First-principles data

crystal, space group, method, result, measured
hafnium trisulfide (HfS3), No. 11, r²SCAN, density 5.38 g/cm³; energy above competing phases -18 meV/atom; cohesive energy 5.18 eV/atom, density 5.7 g/cm³
MoN, P63/mmc, r²SCAN, density 9.14 g/cm³; cohesive energy 5.71 eV/atom; states at Fermi level 0.34 per eV per atom, MoN (hexagonal): density 9.18 g/cm³ (theoretical density)
lanthanum copper antimonide (LaCu2Sb2), No. 129, r²SCAN, density 7.71 g/cm³; energy above competing phases 91 meV/atom; cohesive energy 3.94 eV/atom; states at Fermi level 0.27 per eV per atom, -
yttrium rhodium phosphide (YRhP), No. 187, GGA-PBEsol, density 6.84 g/cm³; states at Fermi level 0.58 per eV per atom, -
germylrubidium (RbGeH3), No. 160, r²SCAN, density 2.54 g/cm³; energy above competing phases 24 meV/atom; cohesive energy 2.50 eV/atom, -
MgHfZr intermetallic, No. 63, r²SCAN, density 7.31 g/cm³; energy above competing phases 121 meV/atom; cohesive energy 4.49 eV/atom; states at Fermi level 0.97 per eV per atom, -
LiY(CN2)2, No. 60, r2SCAN+rVV10, density 2.86 g/cm³; energy above competing phases 20 meV/atom; cohesive energy 5.97 eV/atom, -
BiI2Br, No. 71, r2SCAN+rVV10, density 5.63 g/cm³; energy above competing phases 45 meV/atom; cohesive energy 2.30 eV/atom, -
scandium molybdenum boride (ScMo3B4), No. 25, r²SCAN, density 7.24 g/cm³; cohesive energy 6.31 eV/atom; states at Fermi level 0.252 per eV per atom, -
Lu2O2ICl, P4/nmm, rev-vdW-DF2, density 7.77 g/cm³, -
LiAg2VO4, I-42m, r²SCAN, density 5.33 g/cm³; energy above competing phases 30 meV/atom; cohesive energy 4.58 eV/atom, -
LiGaSiTe4, I-4, r2SCAN+rVV10, density 4.81 g/cm³; energy above competing phases 2 meV/atom; cohesive energy 3.23 eV/atom, -